r²SCAN+rVV10 predicts that a gain peak (mostly the O-H stretch of weakly hydrogen-bonded OH bonded to Al and Mo) in the infrared difference spectrum (after less before, reacting groups only, field normal to the surface, 20 cm-1 line width) of the step O-H* + MoO2Cl2 → O-MoO2Cl* + HCl on (10-10) surface of AlN with one OH group bonded to each outermost aluminum and one hydrogen atom to each outermost nitrogen (cell covering 0.9 square nanometres) (remark: not checked against measurements; the product may have lower forms) has an increase in infrared intensity per cell (equivalent single line of the same height) of 6.4 km/mol. harmonic transition-state theory on rev-vdW-DF2 predicts that MoOCl4(ads) → MoCl4(ads) + O(ads) on Mo(321) at an Al precoverage of 5.4 nm⁻² (1.11 nm² of surface per periodic cell) (remark: this method missed its lab check on clean surfaces' barriers; an adsorbed state may be short-lived; it may split as it lands; may be too fast, as any rise to the separated fragments isn't counted) has a log10 of the rate constant of the forward reaction in s⁻¹ at 200 °C of 7.8, a log10 of the rate constant of the forward reaction in s⁻¹ at 300 °C of 8.6 and a log10 of the rate constant of the forward reaction in s⁻¹ at 400 °C of 9.2. ωB97X-D3(BJ) gives the vapor-phase ligand metathesis of RhHF5 with BH3 giving RhH2F4 and BH2F a B–F internuclear separation for the new bond in the second-listed product of 1.32 angstrom, a MBO(B–F) for the new bond in the second product of 1.21 and a B Hirshfeld charge (product 2) of 0.26 e. DFT (r2SCAN) gives N on O's site near the interface of SiO2 on Si(001) (1.3 Å into the amorphous SiO2 from interface 2, at a site bonded to 2 Si, Fermi level at the VBM of Si, against N2 molecules and O2 molecules) (remark: one site in one model; includes a wider rearrangement of the stack; not checked against measurements) an E_form(q = +1) of 5.33 eV, an E_form(q = 0) of 5.14 eV and an E_form(q = -1) of 4.23 eV. DFT (r2SCAN) predicts that an O atom (bonded to 3 In and 1 Ga; 3.43 Å from the defect) at interstitial H (charge -1; as a hydroxyl; nearest metals In at 2.5 Å, In at 2.5 Å, In at 2.8 Å, In at 3.0 Å and In at 3.3 Å) in amorphous In-Ga oxide (In:Ga = 3:1) (remark: such values missed their lab check; a learned potential made the glass; it may ionize in a larger cell; metals trap two of the electrons, and in HSE06 such forms are almost never as stable as charge +1; includes a lasting rearrangement of the glass) has a NQCC C_Q for ¹⁷O of -3.09 MHz and a η (EFG) of 0.69. r²SCAN ΔSCF on HSE06 geometries predicts that an O atom (bonded to 1 Al at 1.76 Å and 2 In at 2.05 to 2.16 Å; 4.2 Å from the defect's centre; 2.0 Å into the amorphous InGaZnO4 from the interface) at an O vacancy with added 2 Cl (charge 0; 0.9 Å into the amorphous InGaZnO4 from the interface) in a stack of a-Al2O3-coated a-InGaZnO4 (remark: atoms' shifts narrowly missed their lab check; one small model of the interface; includes a wider rearrangement of the stack) has an O 1s binding energy shift with respect to the same atom without the defect of 0.46 eV. ωB97M-V/SMD//B3LYP-D4 with no outer waters and a literature proton hydration energy predicts that the aqueous equilibrium [Ce(C4H5O6)(H2O)6]²⁺ ⇌ [Ce(C4H4O6)(H2O)6]⁺ + H⁺ (ligand, in any protonation state: L-tartrate) (remark: this method missed its lab check; the method's mean absolute error on like measurements is 4.1 log units) has a pK_a at 25 °C of -1.8 and a standard Gibbs free energy of reaction at 25 °C of -10.5 kJ mol⁻¹. PBEsol on r²SCAN geometries gives Pt interstitial migration in cubic zirconium carbide (Fm-3m, No. 225) (remark: not checked against measurements) a migration energy for three-dimensional diffusion of 2.71 eV, a dissolution energy of Pt at the rate-limiting saddle point (reference: bulk platinum) of 8.54 eV, an energy cost of the true interstitial over the most stable form, where it replaces a host atom on its site of 2.37 eV and a migration barrier for purely interstitial diffusion, without occupying a host lattice site of 0.35 eV. PBE0-D3(BJ) on r²SCAN+rVV10 geometries gives the reaction Si-Si + HCl → Si-Cl + H-Si of one molecule with one Si-Si bond in Si44O66 model of amorphous SiOₓ with x = 1.5 (one 2.42 Å bond picked to give a low product, attacked Si with 2 O + 2 Si and leaving Si with 2 O + 2 Si at 102°/111°/117° to the bond) (remark: the same calculation in r2SCAN+rVV10 missed its lab check on reaction energies; the glass is a bond-switching model) a ΔEr with respect to the isolated gas molecule and the empty glass host (exothermic if < 0) of -1.06 eV. PBEsol on HSE06 geometries predicts that Mg on Ga's site next to Zn on Ga's site in wurtzite GaN (P63mc) (charge -1, spin 1/2, about C1 symmetry, nucleus: Zn with 4 N at 1.99 to 2.06 Å, part of the defect, 2.06 Å from the atom with the most spin) has a CQ(⁶⁷Zn) of 20.3 MHz and a ∫(ρ↑ − ρ↓) dV over the atom's Voronoi cell of 0.046 electrons. PBEsol on r²SCAN+rVV10 geometries gives a free-standing (111) film of 2 cation layers cut from polar orthorhombic (Pca21) HfO2 (polar axis c, 1×2 cell, with 1 × (O²⁻ added on the positive face and O²⁻ taken off on the negative face) per 90 Å² cell, faces named by its polarization as cut) (remark: not checked against measurements; the film left that phase as it relaxed, and what it became depends on the search) a slab energy in excess of the bulk crystal divided by the total area of both surfaces of 1.128 J m⁻², an energy with respect to the bulk monoclinic (P21/c) phase of 850.8 meV per cation, a ΔE per added surface charge pair vs. the bare slab (ΔE < 0 is favorable) of -1.743 eV and a vacuum level (VL) offset of the +P face with respect to the −P face of 0.03 eV. RPBE//rev-vdW-DF2 predicts that Si3H8* on acac-precovered CoSi(100) (mixed Co–Si termination, 2.6 acac ligands/nm²) (1.56 nm² cell, acac: acetylacetonate) (remark: the same calculation in rev-vdW-DF2 missed its lab check on clean surfaces; an adsorbate has partly split; it may split as it lands; an adsorbed state may be short-lived; the clean surface's cell may differ in width) has a weakening of adsorption relative to the clean surface (positive if weaker) of 1.80 eV. rev-vdW-DF2 gives an ordered monolayer of the aminosilane C10H17NSi (O-H* + R-SiMe2(NMe2) → O-SiMe2R* + HNMe2, R = phenyl) on 4H-polytype SiC(0001) with every topmost Si atom bearing one OH (molecular coverage 2.04 nm⁻², 1 per periodic cell) (remark: this kind of calculation missed its lab check; on the hexagonally stacked one of this polytype's two terraces; such changes were mostly too negative; the uncoated slab has two close forms, which differ in work function; the reference surface relaxed to a lower form) a ΔWF upon coating (vacuum-level offset, band bending not included) of -0.36 eV. PBEsol (partly with r²SCAN force constants) + T-matrix and Boltzmann transport predicts that a Mn-for-Zn substitution (Mn_Zn) in rhombohedral indium gallium zinc oxide (R3m, No. 160) (ordered approximant, +3 charged defect, 2 unpaired e⁻, excl. free-carrier scattering, directional avg.) (remark: the same calculation in r2SCAN missed its lab check on dopants that give free carriers; the defect's scattering is probably a little low; leaves out scattering by the defect's spin or reorientation; the real, disordered material conducts heat much less well) has a κL at room temperature with 1 × 10¹⁷ defects/cm³ of 22.7 W/(m K), a 300 K lattice thermal conductivity at a defect density of 1E18 cm-3 of 22.6 W/(m K), a kL (300 K, defect conc. 1e19 cm⁻³) of 21.3 W/(m K), a phonon thermal conductivity at room temperature and a defect density of 1 × 10²⁰ cm⁻³ of 15.9 W/(m K) and a lattice thermal conductivity at room temperature for a defect concentration of 1 × 10²¹ cm⁻³ of 8.74 W/(m K). r²SCAN+rVV10 gives cation–anion codoped Pca2₁ ZrO2 (V on 3.12% of cation sites, N on 1.56% of anion sites) (mechanically free, single Zr31VO63N SQS, monodomain, long axis as 1, polarization as 3, sign of P taken from the fluorite reference) an elastic stiffness coefficient C33, clamped-ion contribution of 424 GPa. transition-state theory on rev-vdW-DF2//r²SCAN+rVV10 predicts that the reaction N-SiI3* + NH3 → N-SiI2(NH2)* + HI (co-reactant's ligand exchange; following N-H* + SiI4 → N-SiI3* + HI; the grafted Si is bonded to one NH of the surface) on β-Si3N4(0001) surface with 6.0 NH2/nm² and 6.0 NH/nm² (calculated in a cell of 1.50 square nanometers) (remark: r2SCAN+rVV10 missed its lab check on barriers) has a lg(k/s⁻¹) for passage over the barrier from the adsorbed state at 300 °C of 8.5 and a lg(k/s⁻¹) for passage over the barrier from the adsorbed state at 400 °C of 9.1.